HfTiZr2Ni2Si6 (Cm) by SevenNet-l3i5 (machine-learned potential) → mean atomic volume 15.7 A^3/atom